Crystal & System & Theory & Remark & E$_B$(Mo 3d5/2) (E$_F$ = 0, calibrated to one experimental line) [eV] & Mo 3d5/2 relative binding energy (substrate line set to zero) [eV] \\
\hline
pristine Mo(110) & surface Mo atom (bonded to 10 Mo, and to O of the adsorbate; 0.1 Å above the adsorbate-free surface's top heavy atom; one of 2 alike) beside the adsorbed product of the step OMe* → O* + CH3* (earlier: OMe is adsorbed alone), adsorption density 0.89 nm⁻² & RPBE ΔSCF on r2SCAN+rVV10 geometries & the product may have lower forms & 227.99 & 0.10 \\